First-principles data

1. TiReS4 [P-3m1]: PET-OMat-S (machine-learned potential) (remark: doubtful: it includes the strain energy of another functional's geometry) energy of formation -0.7 eV per atom
2. HfRh6Ga [P4/mmm]: r2SCAN-L (remark: doubtful: it includes the strain energy of another functional's geometry) energy of formation -0.5 eV per atom